DFT results

Co2NiSi6 in I4/mmm (+1.6% biaxial strain in the (110) plane) was studied in GFN1-xTB (tight binding), where its E_strained − E_unstrained equals 3.092 meV/atom and its average of the two in-plane principal stresses (tension taken as positive) equals 2.071 GPa.